DFT results

Crystal	Method	Result
H₃Si–SiH₃ bond insertion by Si(OH)(NH₂)	CCSD(T) at the basis limit	energy of the insertion transition state relative to the free reactants 112.20 kJ/mol; E(products) − E(reactants) -102.71 kJ/mol
H₃Ge–Cl bond insertion by SiCl₂	MP2 (PySCF)	energy of the insertion transition state relative to the free reactants 35.64 kJ/mol
H₃C–SiH₃ bond insertion by Al(CH₃)	CCSD(T) at the basis limit	energy of the insertion transition state relative to the free reactants 129.60 kJ/mol; E(products) − E(reactants) -110.22 kJ/mol; singlet-triplet energy gap ΔEST of the attacker 205.22 kJ/mol
H₃Si–SiH₃ bond insertion by Al(SiH₃)	CCSD(T) (PySCF, basis: cc-pV(T+d)Z)	energy of the insertion transition state relative to the free reactants 43.61 kJ/mol
H₃Si–Cl bond insertion by BBr	CCSD(T) (PySCF, basis: cc-pV(T+d)Z)	energy of the insertion transition state relative to the free reactants 33.87 kJ/mol
H₃Si–SH bond insertion by Si(NH₂)(GeH₃)	HSE06 (Psi4)	energy of the insertion transition state relative to the free reactants 12.03 kJ/mol
the insertion of SiH2 into H3C-SiH3	CCSD(T) (Psi4, basis: cc-pV(T+d)Z)	energy of the insertion transition state relative to the free reactants 55.66 kJ/mol
H₃Si–SiH₂OH bond insertion by AlH	ωB97M-V (Psi4)	energy of the insertion transition state relative to the free reactants 49.40 kJ/mol
H₃Si–SiH₃ bond insertion by CF(OH)	CCSD(T) (Psi4, basis: cc-pV(T+d)Z)	energy of the insertion transition state relative to the free reactants 72.92 kJ/mol
H₃CH₂Si–OH bond insertion by AlI	ωB97M-V (PySCF)	energy of the insertion transition state relative to the free reactants 53.96 kJ/mol
the insertion of SiH2 into H3Si-SiH3	CCSD(T) at the basis limit	energy of the insertion transition state relative to the free reactants 12.57 kJ/mol; E(products) − E(reactants) -227.74 kJ/mol; singlet-triplet energy gap ΔEST of the attacker 92.14 kJ/mol
the insertion of SiHBr into H3Si-SiH3	CCSD(T) at the basis limit	energy of the insertion transition state relative to the free reactants 21.65 kJ/mol; E(products) − E(reactants) -189.07 kJ/mol; singlet-triplet energy gap ΔEST of the attacker 141.75 kJ/mol